Computed values

Within LAK on r2SCAN geometries, an O atom (bonded to 3 In and 1 Zn; 2.92 Å from the defect) at an O vacancy (charge 0; the missing O was bonded to 2 In and 2 Zn; nearest metals Zn at 1.7 Å, In at 2.0 Å, Zn at 2.3 Å, In at 2.5 Å and In at 3.2 Å) in amorphous In-Ga-Zn-O (In:Ga:Zn = 3:1:2) (remark: such values missed their lab check; a learned potential made the glass; it may ionize in a larger cell) is found to have a C_Q(¹⁷O) of -1.99 MHz.

An O atom (bonded to 1 In, 1 Ga and 1 Zn; 3.12 Å from the defect) at interstitial H (charge -1; as H on metal; nearest metals In at 1.9 Å, In at 2.3 Å, Ga at 3.2 Å, In at 3.2 Å and In at 3.3 Å) in amorphous InGaZnO4 with a low mass density of 5.53 g cm⁻³ was studied in HSE06 on r2SCAN geometries (remark: such values missed their lab check; a learned potential made the glass; usually not the lowest form at this charge), where its C_Q(¹⁷O) equals 4.94 MHz.

An O atom (bonded to 4 Zn; 2.89 Å from the defect) at interstitial H (charge -1; as H on metal; nearest metals Zn at 1.7 Å, In at 2.0 Å, In at 2.8 Å, In at 3.0 Å and Zn at 3.1 Å) in amorphous In-Ga-Zn-O (In:Ga:Zn = 5:1:6) was studied in r2SCAN meta-GGA (remark: such values missed their lab check; a learned potential made the glass; usually not the lowest form at this charge; the sign means little, as η is near 1), where its C_Q(¹⁷O) equals -0.64 MHz and its electric-field-gradient (EFG) asymmetry η equals 0.95.

Within LAK on r2SCAN geometries, an O atom (of a hydroxyl; neighbours In at 2.18 Å (which has 5 O), In at 2.28 Å (6 O), In at 2.38 Å (5 O); H at 0.977 Å; 0.98 Å from the defect) at interstitial H (charge +1; as a hydroxyl; nearest metals In at 2.6 Å, Ga at 2.6 Å, In at 2.7 Å, Ga at 2.8 Å and In at 2.8 Å) in amorphous In-Ga-Zn oxide (In:Ga:Zn = 2:1:1) (remark: such values missed their lab check; a learned potential made the glass) is found to have a C_Q(¹⁷O) of -6.12 MHz and an electric-field-gradient (EFG) asymmetry η of 0.43.

Within r2SCAN meta-GGA, an O atom (bonded to 1 In and 2 Zn; 3.06 Å from the defect) at interstitial H (charge -1; as H on metal; nearest metals In at 1.8 Å, Zn at 1.8 Å, In at 3.0 Å, Zn at 3.1 Å and Zn at 3.2 Å) in amorphous In-Ga-Zn oxide (In:Ga:Zn = 2:1:2) (remark: such values missed their lab check; a learned potential made the glass; usually not the lowest form at this charge) is found to have a C_Q(¹⁷O) of 4.47 MHz and an electric-field-gradient (EFG) asymmetry η of 0.69.

Within LAK on r2SCAN geometries, an O atom (bonded to 1 In and 2 Zn; 3.67 Å from the defect) at interstitial H (charge +1; as a hydroxyl; nearest metals Ga at 2.4 Å, Ga at 2.4 Å, In at 2.9 Å, In at 3.1 Å and Ga at 3.1 Å) in amorphous In-Ga-Zn-O (In:Ga:Zn = 2:2:1) (remark: such values missed their lab check; a learned potential made the glass) is found to have a C_Q(¹⁷O) of 4.92 MHz.

An O atom (bonded to 4 Zn at 1.91 to 2.11 Å) in amorphous In-Ga-Zn-O (In:Ga:Zn = 1:1:2) (defect-free, quenched sample 1) was studied in HSE06 on r2SCAN geometries (remark: such values missed their lab check; a learned potential made the glass), where its C_Q(¹⁷O) equals 2.28 MHz.

Within LAK on r2SCAN geometries, an O atom (bonded to 1 Ga and 2 Zn; to 1 Ga and 3 Zn without the defect; 3.10 Å from the defect) at an O vacancy holding one H (charge +1; as H on metal; the missing O was bonded to 1 In, 1 Ga and 1 Zn; nearest metals Ga at 2.0 Å, Zn at 2.0 Å, In at 2.2 Å, In at 3.2 Å and In at 3.3 Å) in amorphous In-Ga-Zn-O (In:Ga:Zn = 4:2:3) (remark: such values missed their lab check; a learned potential made the glass; includes a lasting rearrangement of the glass) is found to have a C_Q(¹⁷O) of 4.28 MHz.

Within HSE06 on r2SCAN geometries, an O atom (bonded to 4 In; 3.75 Å from the defect) at an O vacancy (charge 0; the missing O was bonded to 1 Ga and 2 Zn; nearest metals Ga at 1.6 Å, Zn at 1.7 Å, Zn at 1.8 Å, In at 3.0 Å and Ga at 3.4 Å) in amorphous In-Ga-Zn oxide (In:Ga:Zn = 5:1:3) (remark: such values missed their lab check; a learned potential made the glass) is found to have a C_Q(¹⁷O) of -1.65 MHz.

An O atom (bonded to 3 In and 1 Zn at 1.99 to 2.28 Å) (the lower in coupling of 2 such) in amorphous In-Ga-Zn-O (In:Ga:Zn = 10:1:1) (defect-free, quenched sample 2) was studied in LAK on r2SCAN geometries (remark: such values missed their lab check; a learned potential made the glass), where its C_Q(¹⁷O) equals -1.21 MHz.

An O atom (bonded to 2 In and 1 Ga; 3.55 Å from the defect) at interstitial H (charge +1; as a hydroxyl; nearest metals In at 2.6 Å, Ga at 2.8 Å, In at 2.8 Å, Ga at 3.0 Å and Ga at 3.0 Å) in a-In-Ga-O (cation ratio In:Ga = 1:1) was studied in r2SCAN meta-GGA (remark: such values missed their lab check; a learned potential made the glass), where its C_Q(¹⁷O) equals 5.02 MHz and its electric-field-gradient (EFG) asymmetry η equals 0.44.

An O atom (bonded to 1 In and 3 Zn; 3.00 Å from the defect) at an O vacancy holding one H (charge +1; as H on metal; the missing O was bonded to 4 Zn; nearest metals Zn at 1.9 Å, Zn at 2.1 Å, Zn at 2.4 Å, Zn at 2.8 Å and Zn at 2.9 Å) in amorphous In-Ga-Zn oxide (In:Ga:Zn = 1:1:4) was studied in r2SCAN meta-GGA (remark: such values missed their lab check; a learned potential made the glass), where its C_Q(¹⁷O) equals -3.19 MHz and its electric-field-gradient (EFG) asymmetry η equals 0.51.

Within r2SCAN meta-GGA, an O atom (bonded to 2 In and 1 Zn at 1.97 to 2.26 Å) in amorphous In-Ga-Zn-O (In:Ga:Zn = 3:1:1) (defect-free, quenched sample 2) (remark: such values missed their lab check; a learned potential made the glass) is found to have a C_Q(¹⁷O) of 3.47 MHz and an electric-field-gradient (EFG) asymmetry η of 0.43.

Within LAK on r2SCAN geometries, an O atom (bonded to 1 In and 2 Ga at 1.83 to 2.19 Å) in amorphous In-Ga-Zn oxide (In:Ga:Zn = 1:3:2) (defect-free, quenched sample 4) (remark: such values missed their lab check; a learned potential made the glass) is found to have a C_Q(¹⁷O) of 5.30 MHz.

Within r2SCAN meta-GGA, an O atom (bonded to 3 In and 1 Zn; 3.56 Å from the defect) at interstitial H (charge +1; as a hydroxyl; nearest metals Zn at 2.2 Å, In at 2.5 Å, In at 2.5 Å, Zn at 2.7 Å and In at 2.8 Å) in a-In-Zn-O (cation ratio In:Zn = 5:1) (remark: such values missed their lab check; a learned potential made the glass; the sign means little, as η is near 1) is found to have a C_Q(¹⁷O) of 1.44 MHz and an electric-field-gradient (EFG) asymmetry η of 0.94.